- Si(100)-(2×1), with one H on each dimer atom, band of the umbrella of CH3 bonded to N (one mode per cell) at the reacting site after the step Si-H* + Hf(NEtMe)4 → Si-NEtMe* + HfH(NEtMe)3, 1.2 nm² cell: PBEsol (remark: not checked against measurements; the product may have lower forms) infrared band strength per cell for out-of-plane polarisation 0.3 km/mol
- bare Ni(111), etch step CCl4(g) → CCl3 (on 3 Ni) + Cl (on 3 Ni), where the CCl3 is held only through its Cl, with no bond from its C to the surface (CCl4 breaking its C-Cl bond), 0.83 nm² cell: rev-vdW-DF2//r2SCAN+rVV10 (remark: not checked against measurements) ΔE_ads before reaction (negative if bound) -0.67 eV
- Al3Ir (P6_3/mmc), suspended 1.6 nm diameter [2-1-10]-oriented nanowire, Al42Ir14 per period, 56 atoms in total: PBEsol on rescaled r2SCAN geometries (remark: partly reconstructed from the ideal cut; a slightly lower magnetic state may exist) g(EF), electronic density of states per atom at the Fermi level 0.314 states/(eV atom)
- Ge_2O≡Ge dangling bond near the Ge(001)/Al2O3 interface, 0.9 Å into the Ge from interface 1, the upper (001) face of Ge against Al2O3, total charge 0, reaction: Ge• + HCl → Ge-Cl + H: HISS (remark: one path at one site in one model; not checked against measurements) reaction energy for infinitely separated reactants and products 1.24 eV
- gaseous SiBrI3, name: bromotriiodosilane: binary-encounter-Bethe (BEB) theory on G0W0 levels//ωB97X-D3(BJ) (remark: not checked against measurements) electron-impact total ionization cross section (TICS) at 10 eV 0.0860 Å², electron-impact total ionization cross section (TICS) at 12 eV 2.26 Å², electron-impact total ionization cross section (TICS) at 15 eV 6.76 Å², electron-impact total ionization cross section (TICS) at 20 eV 12.9 Å², electron-impact total ionization cross section (TICS) at 30 eV 19.9 Å², electron-impact total ionization cross section (TICS) at 50 eV 23.6 Å²
- CuAu-I ordered InGaAs2 (P-4m2), Si on Ga's site next to a vacancy of As, In and Ga in alternate (001) planes (the real alloy is mostly random), charge 0, Cs symmetry, atom: the defect's Si, with 3 As as neighbours: r2SCAN largest wavenumber from the one-atom partial Hessian (rest of the lattice frozen) 265 cm-1, middle principal Einstein frequency of the atom with the rest of the lattice held fixed 256 cm-1, lowest principal Einstein frequency of the atom with the rest of the lattice held fixed 248 cm-1
- a 5-layer stack of H-MoTe2 in AbA CaC AbA BcB CaC stacking, sites lettered from the bottom, anions in capitals: LDA (remark: not checked against measurements) mean on-site electrostatic potential of layer 2 with respect to that of layer 1 (layers labeled from the bottom) 75.6 mV, mean on-site electrostatic potential of layer 3 with respect to that of layer 2 (layers labeled from the bottom) -65.1 mV, mean on-site electrostatic potential of layer 4 with respect to that of layer 3 (layers labeled from the bottom) -69.1 mV, mean on-site electrostatic potential of layer 5 with respect to that of layer 4 (layers labeled from the bottom) -79.9 mV
- alpha-Al2O3 (R-3c), point defect Ir_Al, charge +1, spin 1/2, about C3 symmetry, nucleus: Al with 6 O at 1.83 to 2.01 Å, 2.85 Å from the atom with the most spin, mean of 3 alike: HSE06 (remark: the isotropic part lacks core polarization) aluminum-27 A-tensor principal value closest to zero 4.78 MHz, intermediate-magnitude principal value of the ²⁷Al hyperfine tensor 4.90 MHz, principal ²⁷Al hyperfine coupling of largest magnitude 7.54 MHz
- GaInO4Zn (R3m), point defect Fe_In, RTA at 300 K, ordered configuration, 1×10²⁰ cm⁻³ defects in the +1 charge state with 4 unpaired electrons each, without scattering by free carriers: HSE06 (partly with r2SCAN force constants) + T-matrix and Boltzmann transport (remark: the same calculation in r2SCAN missed its lab check on dopants that give free carriers; the defect's scattering is probably a little low; leaves out scattering by the defect's spin or reorientation; the change in the bonds probably reaches beyond the atoms calculated; the real, disordered material conducts heat much less well) frequency below which phonons contribute 50% of κL 1.7 THz, cutoff phonon mean free path for 50% accumulation of κ_lat 200 nm
- wurtzite GaN, Be_i–As_N, charge +2, Cs symmetry, local vibrational mode: the 2nd highest of 7: r2SCAN (remark: may lie within the host's longitudinal optical band) KE(defect Be)/KE(mode) 0.43, fraction of the mode's kinetic energy on an N atom 1.71 Å from the defect's Be (larger fraction of 2 such atoms) 0.11, mode kinetic energy fraction on N at 1.71 Å from the defect Be atom (lower value of 2 such neighbors) 0.07, polar angle θ of the displacement relative to c (defect Be) 88 °
- dissociation of adsorbed Al(CH3)3 into adsorbed Al(CH3)2 and CH3 on the Al/Rh-terminated RhAl(110) surface bearing 3.0 PF3 per nm², 1.01 nm² of surface per periodic cell: rev-vdW-DF2 (remark: this method missed its lab check on clean surfaces' barriers) reverse activation energy relative to the separately adsorbed products 0.48 eV, apparent activation energy relative to the gas-phase reactant -1.18 eV
- α-cristobalite SiO2(101) with 4.9 single silanols per nm² after addition of 4.9 HF per nm², recoil ejection of F from the surface, kick along the outward normal to the F atom, which has no covalent bonds to the surface and lies 1.97 Å below the highest atom, 1.63 nm² cell at 0 K, one trajectory after a recoil of 3.608 eV: r2SCAN molecular dynamics (remark: may be off, as the trajectory didn't conserve energy well) potential energy gain after 8.79 fs 0.92 eV, potential energy gain after 23.79 fs 0.62 eV, potential energy gain after 39.16 fs 1.04 eV, potential energy gain after 53.6 fs 1.77 eV, potential energy gain after 68.94 fs 1.70 eV, potential energy gain after 84.17 fs 1.98 eV
- monoclinic HfO2 (P2_1/c), Ti_Hf–Ca_Hf, charge state -2: r2SCAN (remark: such values missed their lab check, which had only other elements) Hf 4f XPS binding energy shift from the pristine host (initial-state approximation, one atom 3.1 Å away from the defect center) -0.36 eV, Hf 4f XPS binding energy shift from the pristine host (initial-state approximation, one atom 4.2 Å away from the defect center) -0.54 eV
- a-Ga-Zn-O (cation ratio Ga:Zn = 1:1), Ga atom (bonded to 4 O; 3.77 Å from the defect) at an O vacancy (charge 0; the missing O was bonded to 1 Ga and 2 Zn; nearest metals Ga at 1.5 Å, Zn at 1.6 Å, Zn at 1.7 Å, Zn at 3.5 Å and Zn at 3.6 Å): LAK on r2SCAN geometries (remark: such values missed their lab check; a learned potential made the glass) ⁷¹Ga C_Q -14.0 MHz
- aqueous conversion of [Sc(C4H3O6)(H2O)4] (distorted capped trigonal prismatic, singlet, ligand bound by 1 alcohol O and 2 carboxyl O, protonated at alcohol O) to [Sc(C4H4O6)(OH)(H2O)2] (octahedral, singlet, ligand bound by 1 alcohol OH and 2 carboxyl O, protonated at alcohol O and coordinated alcohol O), balanced by liquid water; ligand, in any protonation state: L-tartrate: LC-ωPBE-D3(BJ)/SMD//B3LYP-D4 with no outer waters (remark: not checked against measurements) Gibbs energy change under standard-state conditions at 25 °C -6.0 kJ mol⁻¹
- Mn at the Σ = 9 (114)[1-10] symmetric tilt grain boundary in fcc Rh, sitting substitutionally on Rh positions, solute excess counted as 3.26 solute atoms per nm²: PBEsol + Landauer transport (remark: the same calculation in r2SCAN missed its lab check on pure metals' clean boundaries; what a magnetic solute adds depends strongly on the functional; may not be converged) impurity-induced excess boundary resistance (resistance × area) 0.138 fΩ m², specific resistance 0.557 fΩ m², mean electron reflectance 56.7 %, Landauer conductance per unit cross-sectional area 1.019 ×10¹⁵ S/m²
- gas-phase dissociative electron attachment e⁻ + CoH(chd) → CoH⁻ + chd, chd: 1,3-cyclohexadiene: CCSD(T)//ωB97X-D3(BJ) (remark: not checked against measurements; spin-contaminated; a ground state's spin is unsure) thermochemical onset at 0 K 1.35 eV
- elementary step SiHCl3* → SiCl3* + H* on the Si termination of tetragonal MoSi2(112) at 19.4 nm⁻² Mo precoverage, 1.24 nm² of surface per periodic cell: optB88-vdW//rev-vdW-DF2 (remark: the same calculation in rev-vdW-DF2 missed its lab check on clean surfaces' barriers; an adsorbed state may be short-lived; it may split as it lands; the path may rise further; only an estimate, as no saddle converged; further bonds break past the saddle) activation barrier relative to the adsorbed reactant 0.30 eV
- Ge(111) with each top-layer Ge atom bearing one H, reaction Ge-H* + TiCl4 → Ge-TiCl3* + HCl (ligand exchange on a hydrogen-ended surface), cell cross-section 1.25 nm² parallel to the surface: HSE06-D3(BJ)//r2SCAN+rVV10 with a ωB97M-V cluster correction (remark: not checked against measurements) activation energy from the adsorbed state 1.80 eV, apparent activation energy (TS relative to the separated reactants) 1.36 eV, ΔE‡_rev (adsorbed products) 0.97 eV, maximum uphill energy along the full pathway through desorption, from any state to any later one 1.80 eV
- amorphous form of Ga2O3, Ga atom (neighbours O at 1.90, 1.93, 2.04, 2.05, 2.10 and 2.12 Å; nearest metal Ga at 2.87 Å; 2.66 Å from the defect) at interstitial H (charge +1; as a hydroxyl; nearest metals Ga at 2.3 Å, Ga at 2.6 Å, Ga at 2.7 Å, Ga at 2.7 Å and Ga at 2.9 Å): r2SCAN ΔSCF (remark: not checked against measurements; a learned potential made the glass; without the cell's charged background, about 0.2 eV higher per unit of positive charge) Ga 2p core-level shift (CLS) from the mean Ga binding energy in the pristine film 0.34 eV
- pristine (111) facet of Ir, ordered monolayer of the phosphonic acid C8H19O3P (R-PO(OH)2 → RPO3* + H2, R = octyl): rev-vdW-DF2 (remark: not checked against measurements; a thicker slab probably binds a little more strongly; a small difference, which magnifies errors) reaction energy per additional molecule as coverage goes from 3.93 to 4.49 nm⁻² (negative if favourable) -1.9 eV, reaction energy per additional molecule as coverage goes from 4.49 to 5.24 nm⁻² (negative if favourable) -1.3 eV
- hexagonal La2O3 (P-3m1), Ni on La's site, net spin 6 μB at charge +3 and 5 μB at charge +2: r2SCAN (remark: the same atoms are lower as another defect; the spin is unsure; one charge would lose its carrier to a band; such energies were too low in their lab check) photon energy of vertical emission on electron capture at charge +3, if radiative 3.65 eV
- zincblende GeSi, V_Si–Sn_Ge, an ordered alloy, charge -1, spin 1/2, about Cs symmetry, nucleus: Si with 4 Ge at 2.39 to 2.41 Å, 2.41 Å from the atom with the most spin, mean of 2 alike: r2SCAN on HSE06 geometries (remark: sensitive to the k-mesh; the isotropic part lacks core polarization) A_iso(²⁹Si) -9.90 MHz, axial spin-dipolar term b of the ²⁹Si A-tensor (A∥ = a_iso + 2b) -4.21 MHz
- a-Ga-Zn-O (cation ratio Ga:Zn = 5:1), Ga atom (bonded to 5 O; to 4 O without the defect; 1.77 Å from the defect) at an O vacancy (charge +2; the missing O was bonded to 3 Ga; nearest metals Ga at 1.8 Å, Ga at 2.0 Å, Ga at 2.4 Å, Ga at 3.2 Å and Ga at 3.2 Å): LAK on r2SCAN geometries (remark: such values missed their lab check; a learned potential made the glass) ⁷¹Ga C_Q -6.3 MHz